Simulation summary

Crystal & Symmetry & Case & Method & Remark & Result \\
\hline
ordered In0.25Ga0.25Al0.5P0.75As0.25 & No. 38 & Amm2-type order, 100% pairs of dissimilar atoms & DFT-r2SCAN & doubtful: it includes the strain energy of another functional's geometry & energy relative to the ordered Pmm2 structure -0.654 meV atom⁻¹ \\
CdZnTe2 & P-4m2 & - & GW (G₀W₀@PBE) & - & calculated smallest direct gap 1.693 eV \\